* BeZnSe2 [I-42d]: phonons at Γ and the response to a field (r2SCAN) static dielectric constant εs (AMSET input) 8.6, effective polar optical phonon energy 39 meV
* SnCdAg2Te4 [I-4], temperature: 900, bands: hse06, carriers: electrons, doping: 19: phonons at Γ and the response to a field (r2SCAN) static dielectric constant εs (AMSET input) 13.7, effective polar optical phonon energy 17 meV
* chalcopyrite SnMgP2: phonons at Γ and the response to a field (r2SCAN) static dielectric constant εs (AMSET input) 10.7, effective polar optical phonon energy 44 meV
* SnZn2GeAs4 [I-4]: phonons at Γ and the response to a field (r2SCAN) static dielectric constant εs (AMSET input) 15.7, effective polar optical phonon energy 30 meV
* CuBeGaSe3 [Cm]: phonons at Γ and the response to a field (r2SCAN+rVV10) static dielectric constant εs (AMSET input) 9.9, effective polar optical phonon energy 37 meV
* Ra3Mo2O9 [R-3c], temperature: 900, bands: hse06, carriers: electrons, doping: 19: phonons at Γ and the response to a field (r2SCAN) static dielectric constant εs (AMSET input) 16.4, effective polar optical phonon energy 39 meV
* Zn2TeS [I-42d], temperature: 600, bands: hse06, carriers: holes, doping: 19: phonons at Γ and the response to a field (r2SCAN+rVV10) static dielectric constant εs (AMSET input) 9.8, effective polar optical phonon energy 34 meV
* In5TlS7 [P2_1/m], temperature: 900, bands: hse06, carriers: holes, doping: 19: phonons at Γ and the response to a field (r2SCAN+rVV10) static dielectric constant εs (AMSET input) 25.0, effective polar optical phonon energy 25 meV